{"formula": "rock-salt PbSe", "sg": "Fm-3m", "case": "neutral Pb interstitial, 32-atom cell", "xc": "HSE", "calculated largest energy gap near the Fermi level [eV]": 0.474, "calculated electronic gap between occupied and empty levels [eV]": 0.000, "maximum local spin moment [μB]": 0.183, "experiment": "undoped PbSe (halite, Fm-3m): band gap = 0.27 eV"}